Calculated properties

Compound & Symmetry & Case & Theory & Remark & Result \\
\hline
ordered Sc$_{0.125}$Al$_{0.875}$N & #8 & C$_\text{i}$ center, alloy with ordered site occupancies, growth conditions best suited to forming the defect, μ_C − μ_C(elemental) = 0 eV & r2SCAN with HSE06 band edges & a lower state may be missing; not checked against measurements & formation energy ΔE$_{f}$ with the Fermi level at the center of the bandgap 5.23 eV \\
rhombohedral AlF$_{3}$ & - & W$_\text{Al}$ center, chemical potentials referenced to the elemental phases & HSE & a hybrid suits this metal reservoir poorly; not checked against measurements & formation energy ΔE$_{f}$ with the Fermi level at the center of the bandgap 6.85 eV; stable charge state q at midgap E$_{F}$ 1 e; defect formation energy of the +3 charge state for E$_{F}$ at the valence band edge -3.42 eV; defect formation energy of the +2 charge state for E$_{F}$ at the valence band edge -1.79 eV; defect formation energy of the +1 charge state for E$_{F}$ at the valence band edge 1.58 eV; defect formation energy of the 0 charge state for E$_{F}$ at the valence band edge 7.16 eV \\
t-ZrO$_{2}$ & - & Mg$_\text{i}$ center, chemical potentials referenced to the elemental phases & r2SCAN with HSE06 band edges & a lower state may be missing; not checked against measurements & formation energy ΔE$_{f}$ with the Fermi level at the center of the bandgap -0.49 eV; stable charge state q at midgap E$_{F}$ 2 e \\
zinc-blende ZnSe & F-43m & As on Zn's site, with the pure elements as reservoirs & rev-vdW-DF2 with HSE06 band edges & not checked against measurements & formation energy ΔE$_{f}$ with the Fermi level at the center of the bandgap 2.45 eV; stable charge state q at midgap E$_{F}$ 1 e \\
1T-HfS$_{2}$ & #164 & Zr$_\text{Hf}$ center, chemical potentials referenced to the elemental phases & rev-vdW-DF2 with HSE06 band edges & not checked against measurements & formation energy ΔE$_{f}$ with the Fermi level at the center of the bandgap -0.01 eV; stable charge state q at midgap E$_{F}$ 0.00 e \\
YAl3N4 & Cm & Hf on Y's site, an ordered alloy, with the pure elements as reservoirs & HSE & a hybrid suits this metal reservoir poorly; not checked against measurements & formation energy ΔE$_{f}$ with the Fermi level at the center of the bandgap -1.51 eV; stable charge state q at midgap E$_{F}$ 1 e; defect formation energy of the +1 charge state for E$_{F}$ at the valence band edge -3.38 eV \\
hexagonal BN & - & Mg$_\text{B}$ center, chemical potentials referenced to the elemental phases & rev-vdW-DF2 with HSE06 band edges & not converged with the cell's size; not checked against measurements & formation energy ΔE$_{f}$ with the Fermi level at the center of the bandgap 5.01 eV; stable charge state q at midgap E$_{F}$ -1 e \\
YAG (Y$_{3}$Al$_{5}$O$_{12}$) & #230 & Er$_\text{Y}$ center, chemical potentials referenced to the elemental phases & rev-vdW-DF2 with HSE06 band edges & the guest's 4f shell is frozen; not checked against measurements & formation energy ΔE$_{f}$ with the Fermi level at the center of the bandgap 0.16 eV; stable charge state q at midgap E$_{F}$ 0.00 e \\
cubic Y$_{2}$O$_{3}$ & #206 & C$_\text{i}$ center, chemical potentials referenced to the elemental phases & HSE & a lower state may be missing; not checked against measurements & formation energy ΔE$_{f}$ with the Fermi level at the center of the bandgap 4.12 eV; stable charge state q at midgap E$_{F}$ 2 e; defect formation energy of the +4 charge state for E$_{F}$ at the valence band edge -6.53 eV; defect formation energy of the +2 charge state for E$_{F}$ at the valence band edge -1.53 eV; defect formation energy of the +1 charge state for E$_{F}$ at the valence band edge 1.70 eV; defect formation energy of the 0 charge state for E$_{F}$ at the valence band edge 5.26 eV \\
CuAu-ordered Ga$_{0.5}$Al$_{0.5}$As & - & Sn$_\text{As}$ center, ordered alloy, elemental reference states for all atomic chemical potentials & rev-vdW-DF2 with HSE06 band edges & not checked against measurements & formation energy ΔE$_{f}$ with the Fermi level at the center of the bandgap 1.93 eV; stable charge state q at midgap E$_{F}$ -1 e \\
zinc-blende GaP & - & Cu$_\text{i}$ center, chemical potentials referenced to the elemental phases & HSE & a lower state may be missing; not checked against measurements & formation energy ΔE$_{f}$ with the Fermi level at the center of the bandgap 1.56 eV; stable charge state q at midgap E$_{F}$ 1 e; defect formation energy of the +1 charge state for E$_{F}$ at the valence band edge 0.43 eV; defect formation energy of the 0 charge state for E$_{F}$ at the valence band edge 2.54 eV \\
hexagonal La$_{2}$O$_{3}$ & - & Rh$_\text{La}$ center, chemical potentials referenced to the elemental phases & rev-vdW-DF2 with HSE06 band edges & not checked against measurements & formation energy ΔE$_{f}$ with the Fermi level at the center of the bandgap 8.12 eV; stable charge state q at midgap E$_{F}$ -2 e \\
α-Si$_{3}$N$_{4}$ & - & Ge$_\text{Si}$ center, Wyckoff 6c, CN = 4 (N), d$_{avg}$ = 1.74 Å, μ$_{i}$ = μ$_{i}$(elemental phase) & rev-vdW-DF2 with HSE06 band edges & not checked against measurements & formation energy ΔE$_{f}$ with the Fermi level at the center of the bandgap 2.72 eV; stable charge state q at midgap E$_{F}$ 0.00 e \\
Te1 Zn1 & #216 & Si$_\text{Te}$ center, chemical potentials referenced to the elemental phases & HSE & not checked against measurements & formation energy ΔE$_{f}$ with the Fermi level at the center of the bandgap 3.09 eV; stable charge state q at midgap E$_{F}$ -2 e; defect formation energy of the 0 charge state for E$_{F}$ at the valence band edge 3.83 eV; defect formation energy of the -1 charge state for E$_{F}$ at the valence band edge 4.28 eV; defect formation energy of the -2 charge state for E$_{F}$ at the valence band edge 5.41 eV \\
2H-MoS$_{2}$ & #194 & Re$_\text{Mo}$ center, chemical potentials referenced to the elemental phases & HSE & a hybrid suits this metal reservoir poorly; not checked against measurements & formation energy ΔE$_{f}$ with the Fermi level at the center of the bandgap 1.66 eV; stable charge state q at midgap E$_{F}$ 1 e; defect formation energy of the +1 charge state for E$_{F}$ at the valence band edge 0.94 eV; defect formation energy of the 0 charge state for E$_{F}$ at the valence band edge 1.87 eV \\
ordered Ge$_{0.25}$Si$_{0.75}$ & #115 & Y$_\text{Si}$ center, ordered alloy, Wyckoff position 2g with 2 Si and 2 Ge neighbors at an average distance of 2.38 Å, chemical potentials of the pure elements & rev-vdW-DF2 with HSE06 band edges & not converged with the cell's size; not checked against measurements & formation energy ΔE$_{f}$ with the Fermi level at the center of the bandgap 1.87 eV; stable charge state q at midgap E$_{F}$ -1 e \\
2H-WS$_{2}$ & #194 & C$_\text{i}$ center, chemical potentials referenced to the elemental phases & r2SCAN+rVV10 with HSE06 band edges & a lower state may be missing; not checked against measurements & formation energy ΔE$_{f}$ with the Fermi level at the center of the bandgap 3.62 eV; stable charge state q at midgap E$_{F}$ -1 e \\
HfO2 & Pca21 & Gd on Hf's site, with the pure elements as reservoirs & HSE & a hybrid suits this metal reservoir poorly; the guest's 4f shell is frozen; not checked against measurements & formation energy ΔE$_{f}$ with the Fermi level at the center of the bandgap 1.03 eV; stable charge state q at midgap E$_{F}$ -1 e; defect formation energy of the +1 charge state for E$_{F}$ at the valence band edge 2.70 eV; defect formation energy of the -1 charge state for E$_{F}$ at the valence band edge 4.07 eV \\
rhombohedral YOF & R-3m & interstitial B, with the pure elements as reservoirs & rev-vdW-DF2 with HSE06 band edges & a lower state may be missing; an unsure finite-size correction; not checked against measurements & formation energy ΔE$_{f}$ with the Fermi level at the center of the bandgap 2.30 eV; stable charge state q at midgap E$_{F}$ 3 e \\
tetragonal PbTiO$_{3}$ & #99 & Na$_\text{Pb}$ center, chemical potentials referenced to the elemental phases & r2SCAN with HSE06 band edges & not checked against measurements & formation energy ΔE$_{f}$ with the Fermi level at the center of the bandgap -1.16 eV; stable charge state q at midgap E$_{F}$ -1 e \\
zinc-blende Ge$_{0.5}$Si$_{0.5}$ & - & W$_\text{i}$ center, chemical potentials referenced to the elemental phases & rev-vdW-DF2 with HSE06 band edges & a lower state may be missing; not checked against measurements & formation energy ΔE$_{f}$ with the Fermi level at the center of the bandgap 3.83 eV; stable charge state q at midgap E$_{F}$ 0.00 e \\
4H-SiC & P63mc & Au on Si's site, on the 2b site with 4 C neighbours at a mean 1.89 Å, with the pure elements as reservoirs & rev-vdW-DF2 with HSE06 band edges & not checked against measurements & formation energy ΔE$_{f}$ with the Fermi level at the center of the bandgap 6.45 eV; stable charge state q at midgap E$_{F}$ 0.00 e \\
diamond-cubic Ge & #227 & Mo$_\text{i}$ center, chemical potentials referenced to the elemental phases & HSE & an unsure finite-size correction; a lower state may be missing; a hybrid suits this metal reservoir poorly; not checked against measurements & formation energy ΔE$_{f}$ with the Fermi level at the center of the bandgap 3.86 eV; stable charge state q at midgap E$_{F}$ 1 e; defect formation energy of the +1 charge state for E$_{F}$ at the valence band edge 3.48 eV; defect formation energy of the 0 charge state for E$_{F}$ at the valence band edge 3.87 eV \\
cuprite Cu$_{2}$O & - & Si$_\text{Cu}$ center, chemical potentials referenced to the elemental phases & HSE & not checked against measurements & formation energy ΔE$_{f}$ with the Fermi level at the center of the bandgap 0.71 eV; stable charge state q at midgap E$_{F}$ 1 e; defect formation energy of the +2 charge state for E$_{F}$ at the valence band edge -0.32 eV; defect formation energy of the +1 charge state for E$_{F}$ at the valence band edge -0.30 eV \\